the gas-phase dissociation ZrCpMe⁺ → ZrMe⁺ + Cp | ωB97M-V//ωB97X-D3(BJ) (remark: not checked against measurements) | 0 K dissociation energy 4.98 eV